Computed values

Compound	Space group	Case	Functional	Remark	Formation energy E_f [eV]
kotulskite (PdTe)	P63/mmc	neutral Pd interstitial, 32-atom cell, Te-rich	OFR2	doubtful: it includes the strain energy of another functional's geometry	1.24
Ni4Pt4Ge5Si3	Cm	neutral Ge vacancy (VGe) (site 3 of 4), 32-atom supercell, elemental reference states	r2SCAN+rVV10	doubtful: it includes the strain energy of another functional's geometry	1.23
TaNb3Mo4	Pmmm	neutral Mo vacancy (next to 6 Nb and 2 Ta), 32-atom cell, from the pure elements	r2SCAN+rVV10	-	3.44
MgSnIn4S8 (magnesium tin indium sulfide)	R3m	neutral S vacancy (VS) (next to 2 In, 1 Mg and 1 Sn), 28-atom supercell, elemental reference states	PET-OMat-S (machine-learned potential)	-	1.49
MgSn3 intermetallic	I4/mmm	neutral Sn vacancy (VSn) (site 2 of 2), 32-site supercell, μ_Mg at the Mg-rich limit	hybrid DFT (HSE06)	doubtful: it includes the strain energy of another functional's geometry	0.28
ZrNi4Ga intermetallic	F-43m	neutral Ga vacancy (VGa), 24-atom supercell, elemental reference states	r2SCAN-L	-	1.65
TlZnCl3	Cc	neutral Cl vacancy (site 3 of 3), 30-atom cell, from the pure elements	DFT (PBEsol)	-	3.52
CsCuF3 (cesium copper fluoride)	I4/mcm	neutral interstitial H (H_i), 30-atom supercell, elemental reference states	DFT-LDA	doubtful: it includes the strain energy of another functional's geometry	-0.75
L13 CuPt3	-	neutral Cu vacancy (VCu), 32-site supercell, μ_Pt at the Pt-rich limit	r2SCAN+D3(BJ)-ATM	-	0.60
TaCu3 intermetallic	P4/mmm	neutral Cu vacancy (VCu) (13-fold site), 32-site supercell, μ_Cu at the Cu-rich limit	hybrid DFT (HSE06)	doubtful: it includes the strain energy of another functional's geometry	1.21
Sr2Ir4InGe3 (strontium iridium indium germanide)	P-4m2	neutral antisite Ge on the Ir sublattice (GeIr) (site 1 of 3), 30-atom supercell, elemental reference states	BEEF-vdW	doubtful: it includes the strain energy of another functional's geometry	1.80
Na3Ba3PBi2	P31m	neutral antisite Na on the Ba sublattice (NaBa), 27-atom supercell, elemental reference states	SevenNet-0 (machine-learned potential)	-	1.39